Computed values

## gas-phase reaction Y(NMe2)3 → YH(NMe2)2 + MeN=CH2
CCSD(T)//PBE0-D3(BJ) results
remark: not checked against measurements; the saddle lies below the separated products
ΔH‡ (298 K), one step: 100.7 kJ mol⁻¹

## the gas-phase reaction InH2(iBu) → InH + isobutane
CCSD(T)//PBE0-D3(BJ) results
remark: not checked against measurements
ΔH‡ (298 K), one step: 200.5 kJ mol⁻¹

## bimolecular gas-phase addition step N2H4 + MoO2Br2 → MoO(NH2NH)(OH)Br2
ωB97M-V//ωB97X-D3(BJ) results
remark: not checked against measurements
enthalpy of activation at 298 K (singlet pathway, from separated reactants): 59.7 kJ mol⁻¹

## the gas-phase reaction MoOCl4 + Si(OH)(CH3)(OSiH3)2 → MoO(OSi(CH3)(OSiH3)2)Cl3 + HCl, second reactant: a molecular model of a silanol beside a methyl; surface modeled: a low-k organosilicate
PBE0-D3(BJ)//ωB97X-D3(BJ) results
remark: not checked against measurements
enthalpy of activation at 298 K (singlet pathway, from separated reactants): -7.1 kJ mol⁻¹

## gas-phase reaction TiCp2Cl2 + H2 → TiCp2HCl + HCl
ωB97M(2)//PBE0-D3(BJ) results
remark: not checked against measurements
enthalpy of activation at 298 K (one step, relative to separated reactants): 138.6 kJ mol⁻¹

## gas-phase reaction AlH2(Me-amd) → AlH2(CH3) + CH3NCNCH3, Me-amd: N,N'-dimethylacetamidinate
optB88-vdW//PBE0-D3(BJ) results
remark: the same calculation in ωB97M-V missed its lab check on main-group barriers; the saddle lies below the separated products; a bond opens before this saddle, over an unknown barrier
enthalpy of activation at 298 K for a single step: 224.9 kJ mol⁻¹

## silyl-transfer reaction Si(CH3)4 + SiH4 → CH3Si(CH3)2SiH3 + CH4 in the gas phase
PW6B95-D3(BJ)//ωB97X-D3(BJ) results
remark: not checked against measurements
enthalpy of activation at 298 K (singlet pathway, from separated reactants): 315.3 kJ mol⁻¹

## the gas-phase reaction RuHF2 → RuF + HF
ωB97M(2)//PBE0-D3(BJ) results
remark: not checked against measurements; the saddle lies below the separated products
ΔH‡ (298 K), one step: 148.8 kJ mol⁻¹

## gas-phase reaction Al(CH3)3 + cyclo[OSiH2OSiH2OSiH2OSiH2] → Al(OSiH2OSiH2OSiH2OSiH2CH3)(CH3)2, second reactant: a molecular model of a siloxane ring of four Si; surface modeled: silica
PW6B95-D3(BJ)//ωB97X-D3(BJ) results
remark: not checked against measurements
enthalpy of activation at 298 K (singlet pathway, from separated reactants): 12.2 kJ mol⁻¹

## gas-phase reaction Hf(NHEt)(NMe2)3 → HfH(NMe2)3 + HN=CHMe
ωB97M-V//PBE0-D3(BJ) results
remark: not checked against measurements; the saddle lies below the separated products
ΔH‡ (298 K), one step: 153.4 kJ mol⁻¹
ΔG‡ (298 K, 1 bar), one step: 161 kJ mol⁻¹
ΔG‡ (500 K, 1 bar), one step: 164 kJ mol⁻¹
ΔG‡ (700 K, 1 bar), one step: 166 kJ mol⁻¹

## gas-phase reaction GeH3F → GeH2 + HF
ωB97M(2)//PBE0-D3(BJ) results
remark: not checked against measurements
ΔH‡ (298 K), one step: 260.2 kJ mol⁻¹

## gas-phase reaction HfCl3(NHEt) → HfCl3(NH2) + C2H4
ωB97M(2)//PBE0-D3(BJ) results
remark: not checked against measurements
ΔH‡ (298 K), one step: 310.4 kJ mol⁻¹